First-principles data

| compound | space group | system | theory | remark | result |
|---|---|---|---|---|---|
| BaPdS2 | - | (110) slab, ~11 Å thick, outermost Ba replaced by Pb | WC | - | ionization energy 4.83 eV |
| trigonal Sc2C | P-3m1 | Sb_Sc, 1 of 18 replaced | rSCAN | - | D(E) averaged from about 0.4 eV below to about 0.4 eV above EF 0.703 states/eV per atom |
| Ag2CdSiS2Se2 | C2 | Zn substituting for Ag, 1 in 8 | HSE | doubtful: it includes the strain energy of another functional's geometry | substitutional energy 0.58 eV |
| In3GaP4 | P-4m2 | Pb substituting for Ga, 1 in 4 | HSE | doubtful: it includes the strain energy of another functional's geometry | substitutional energy 1.96 eV |
| monoclinic TaNb7AsP7 | P2 | Ta_Nb^{0} (site 1 of 5), supercell size: 32 atoms | GGA-PBEsol | - | D(E) averaged from about 0.4 eV below to about 0.4 eV above EF 0.243 states/eV per atom |
| monoclinic La4Fe4Si3Ge5 | Cm | - | GGA-PBEsol | - | mean atomic volume 18.2 Å³ per atom |
| tetragonal Ba3InSe4Cl | I4/mcm | - | HSE | - | calculated largest energy gap near the Fermi level 3.285 eV; calculated E_gap (HOMO-LUMO) 3.285 eV |
| cubic Ca6GeO8 | Fm-3m | - | r²SCAN | - | unit cell dimension a 9.399 Å |